compound & symmetry & method & volume [Å³ per atom] \\
\hline
AlW & P4/nmm, no. 129 & r2SCAN-L & 15.4 \\
GaCu4Sc & F-43m, no. 216 & DFT (PBEsol) & 13.4 \\
NaCu3SSe & P3m1 & HSE03 & 23.2 \\
Co2Pt5Ni & I4/mmm, no. 139 & HSE06 hybrid DFT & 14.2 \\